the gas-phase ion-pair formation e⁻ + GeH2(SMe2) → GeH(SMe2)⁺ + H⁻ + e⁻; r2SCAN-D4//ωB97X-D3(BJ) (remark: not checked against measurements); thermochemical threshold at 0 K: 8.58 eV